DFT results

Ru on Ir's site in amorphous Ir45Ta55, mean over sites by r²SCAN (remark: not checked against measurements; a learned potential made the glass; only 2 sites gave a value; sites were chosen for an easy hop of the host's atom) → binding energy to a neighbouring Ir vacancy (positive if they attract) -0.07 eV, barrier to hop into a neighbouring Ir vacancy 0.93 eV